Simulation summary

Q: What does r²SCAN+rVV10 give for WN [No. 12] (remark: doubtful: it includes the strain energy of another functional's geometry)?
A: The relative energy E_rel vs. the NiAs-type polymorph is 54.57 meV atom⁻¹.

Q: What does PBEsol+D3(BJ) give for wurtzite GaAs [No. 186]?
A: The relative energy E_rel vs. the NiAs-type polymorph is -225.9 meV atom⁻¹.

Task: estimate the PET-OMAD-S (machine-learned potential) result for ScTe [No. 216].
Answer: relative energy E_rel vs. the NiAs-type polymorph 495.5 meV atom⁻¹

Q: What does PET-OMAD-S (machine-learned potential) give for cubic ZrN?
A: The relative energy E_rel vs. the NiAs-type polymorph is -372.9 meV atom⁻¹.

Task: estimate the DFT (PBEsol) result for zinc blende TcN (remark: doubtful: it includes the strain energy of another functional's geometry).
Answer: relative energy E_rel vs. the NiAs-type polymorph 70.65 meV atom⁻¹

Task: estimate the DFT (r2SCAN) result for TiTe [No. 216] (remark: doubtful: it includes the strain energy of another functional's geometry).
Answer: relative energy E_rel vs. the NiAs-type polymorph 277.6 meV atom⁻¹

Task: estimate the PET-MAD-S 1.6 (machine-learned potential) result for WC-type MoN [P-6m2] (remark: doubtful: it includes the strain energy of another functional's geometry).
Answer: relative energy E_rel vs. the NiAs-type polymorph 74.74 meV atom⁻¹